{"formula": "intermetallic CeNiZn", "sg": "P-62m", "case": "(10-10) slab, film thickness 17.8 Å", "xc": "DFT-PBEsol", "surface energy [J/m2]": 1.61}